We ran r²SCAN on an O atom (bonded to 1 In and 3 Zn at 1.97 to 2.17 Å) in a-InGaZnO4 (cooling rate 3 K/ps) (quenched structure 7, no defects) (remark: such values missed their lab check; a learned potential made the glass) and found that its ¹⁷O C_Q is -2.45 MHz and its asymmetry parameter of the nuclear quadrupole interaction is 0.71.